Mg6Ag5Ga in Cmmm was studied in r2SCAN meta-GGA, where its bare plasma frequency ωpl equals 6.67 eV, its vF,rms equals 10.9 ×10⁵ m/s, its λ × ρ0 equals 12.6 ×10⁻¹⁶ Ω m², its lowest plasma frequency ωp equals 6.14 eV, its ωp,max equals 7.10 eV and its ρλ along the most favorable axis equals 11.2 ×10⁻¹⁶ Ω m².